First-principles data

| Crystal | Symmetry | System | experimental value | Functional | Result |
|---|---|---|---|---|---|
| NaBaSb | P-62m | - | - | DFT-r2SCAN | density 4.39 g/cm³; energy above competing phases -78 meV/atom; cohesive energy 2.96 eV/atom |
| Ta4Co5Si3 | Amm2 | - | - | DFT-r2SCAN | density 12.09 g/cm³; energy above competing phases 47 meV/atom; cohesive energy 6.28 eV/atom; states at Fermi level 0.66 per eV per atom |
| monoclinic Li₅Ta₃S₁₀ (lithium tantalum sulfide) | C2/m, no. 12 | without spin polarization | - | DFT-r2SCAN | density 4.46 g/cm³; cohesive energy 4.67 eV/atom |
| tetragonal KBC₄N₄ | I4₁/a, no. 88 | - | density = 1.479 g/cm³ (tetragonal, calculated from X-ray cell) | DFT-r2SCAN | density 1.47 g/cm³; energy above competing phases 403 meV/atom; cohesive energy 5.69 eV/atom |
| Pb6SiO8 | F-43m | - | - | DFT-r2SCAN | density 7.70 g/cm³; energy above competing phases 20 meV/atom; cohesive energy 4.56 eV/atom |
| LuNi3S4 | Pm-3n | no spin | - | DFT-r2SCAN | density 6.25 g/cm³; cohesive energy 4.69 eV/atom; states at Fermi level 0.504 per eV per atom |
| VMn2Sb3 | R-3c | - | - | DFT-r2SCAN | density 6.75 g/cm³; cohesive energy 3.35 eV/atom; states at Fermi level 0.52 per eV per atom |
| GdMg7Rh2 | P2/m | - | - | DFT-r2SCAN | density 4.34 g/cm³; energy above competing phases 82 meV/atom; cohesive energy 2.95 eV/atom; states at Fermi level 0.41 per eV per atom |
| PbFCl-type lanthanum fluorosulfide | - | - | density = 5.581 g/cm³ (tetragonal PbFCl type, X-ray density) | r2SCAN+rVV10 | density 5.57 g/cm³; energy above competing phases -49 meV/atom; cohesive energy 6.23 eV/atom |
| cubic BaHfCl₆ (barium hafnium chloride) | F-43m, no. 216 | - | - | r2SCAN+rVV10 | density 3.78 g/cm³; energy above competing phases 43 meV/atom; cohesive energy 4.57 eV/atom |
| orthorhombic VAlB₃ (vanadium aluminum boride) | Cmcm, no. 63 | - | - | DFT-r2SCAN | density 4.28 g/cm³; energy above competing phases 137 meV/atom; cohesive energy 5.71 eV/atom; states at Fermi level 0.30 per eV per atom |
| rhombohedral CdIrF₆ (cadmium iridium fluoride) | R-3, no. 148 | - | - | DFT-r2SCAN | density 6.22 g/cm³; energy above competing phases -54 meV/atom; cohesive energy 3.66 eV/atom |